Crystal	Space group	Case	Theory	Result
Mg2AlSi	Amm2	-	HISS	density of electronic states g(E) within roughly 0.2 eV on either side of the Fermi level 0.182 states/eV per atom; average Fermi velocity 9.786 10⁵ m/s
Al4Pt5W	P4/mmm, #123	-	DFT (LDA)	density of electronic states g(E) within roughly 0.2 eV on either side of the Fermi level 0.531 states/eV per atom
Ca3In2Al	Cmmm	on the lattice of Ca3In2Sn	rev-vdW-DF2	density of electronic states g(E) within roughly 0.2 eV on either side of the Fermi level 0.456 states/eV per atom
AgPdTi2	Fm-3m, #225	-	DFT-PBEsol	density of electronic states g(E) within roughly 0.2 eV on either side of the Fermi level 1.533 states/eV per atom; average Fermi velocity 2.405 10⁵ m/s; spin polarization P close to the Fermi level 13.98 %; maximum spin magnetic moment on a single atom 0.302 μB